Computed values

Formula & System & Functional & Remark & Isotropic ¹¹B hyperfine coupling a [MHz] & Axial ¹¹B hyperfine coupling b (A∥ = a + 2b) [MHz] \\
\hline
c-boron nitride & C_B-Hᵢ pair, charge -1, spin 1/2, about Cs symmetry, nucleus: B with 4 N at 1.53 to 1.57 Å, 2.21 Å from the atom with the most spin, mean of 2 alike & HSE & this charge is never the stable one; in a test radical the isotropic part was over 25% off the all-electron value & 6.26 & 1.31 \\